## lithium terbium germanide (LiTbGe) (space group P-62m, no. 189)
r2SCAN results
mean Bader basin volume (Li): 3.6 Å³
mean Bader basin volume (Tb): 19.6 Å³
mean Bader basin volume (Ge): 38.3 Å³

## Lu(ClO4)3·3H2O (space group P-1, no. 2)
r2SCAN+rVV10 results
mean Bader basin volume (Lu): 11.4 Å³
mean Bader basin volume (H): 1.7 Å³
mean Bader basin volume (Cl): 5.3 Å³
mean Bader basin volume (O): 15.6 Å³